Simulation summary

r²SCAN molecular dynamics run on rearranged form of bare monoclinic HfO2(001), then modified (added HCl: 11.4 per nm²), recoil ejection of H2O from the surface, 1.796 eV center-of-mass recoil of H2O along the outward normal, with its O atom 2.31 Å below the highest atom and 1 O-Hf bond to the substrate, cell area 1.06 nm², T = 0 K, one trajectory (remark: may be off, as the trajectory didn't conserve energy well) finished: gain in potential energy (at 161.8 fs) = 1.37 eV
r²SCAN molecular dynamics run on Mo(110) without adsorbates, one impact of a neutral 5 eV Cl atom, normally incident, aimed 0.87 Å from a top-layer Mo atom and 0.84 Å from one 2.1 Å deep, substrate temperature 0 K, depths relative to the highest substrate atom, negative above it (remark: one trajectory, not a mean) finished: gain in potential energy (at 72.8 fs) = -1.27 eV, gain in potential energy (at 177 fs) = -1.97 eV, gain in potential energy (at 299.5 fs) = -0.85 eV, gain in potential energy (at 415.9 fs) = -1.22 eV, gain in potential energy (at 612.8 fs) = -1.99 eV
r²SCAN molecular dynamics run on clean Al(110) surface after addition of 13.3 Cl/nm², recoil ejection of AlCl from the surface, kick along the outward normal to the group fragment of 1 Al and 1 Cl as a whole with ligands that it shared with its neighbours, which has 6 Al-Al and 1 Cl-Al bonds to the surface and whose Al lies 5.69 Å below the highest atom, 0.90 nm² cell at 0 K, one trajectory after a recoil of 6.039 eV (remark: may be off, as the trajectory didn't conserve energy well) finished: gain in potential energy (at 1067.74 fs) = 3.73 eV, gain in potential energy (at 1098.91 fs) = 3.75 eV, gain in potential energy (at 1145.66 fs) = 3.72 eV
r²SCAN molecular dynamics run on fluorinated anatase TiO2(001), with 4.7 terminal F per nm², recoil ejection of TiF from the surface, kick along the outward normal to the group TiF as a whole, which has 4 Ti-O bonds to the surface and whose Ti lies 1.45 Å below the highest atom, 1.28 nm² cell at 0 K, one trajectory after a recoil of 15.42 eV finished: gain in potential energy (at 8.05 fs) = 1.40 eV, gain in potential energy (at 16.15 fs) = 3.36 eV, gain in potential energy (at 26 fs) = 5.36 eV, gain in potential energy (at 37.24 fs) = 7.71 eV, gain in potential energy (at 53.52 fs) = 9.24 eV, gain in potential energy (at 74.21 fs) = 10.68 eV